DFT results

a shorted capacitor of wurtzite Al0.67Sc0.33N (0001) between Ti-ended TiN(111) electrodes, 8 cation planes thick, ordered alloy with zigzag chains of the rarer cation, rock-salt TiN strained to fit the film, abrupt single-domain model, with 2/3 N added for each outermost cation at its top interface, polarized away from the top interface, at the interface that the polarization points toward
functional: r2SCAN+rVV10
remark: not checked against measurements; the electrode is strained by up to 5.6%; an electrode reconstructed
areal density of contacts from the film's Sc to the electrode's Ti: 25.3 per nm²
shortest length of contacts from the film's Sc to the electrode's Ti: 2.78 Å
mean length of contacts from the film's Sc to the electrode's Ti: 3.68 Å
areal density of contacts from the film's Al to the electrode's Ti: 21.7 per nm²
shortest length of contacts from the film's Al to the electrode's Ti: 2.97 Å
mean length of contacts from the film's Al to the electrode's Ti: 3.00 Å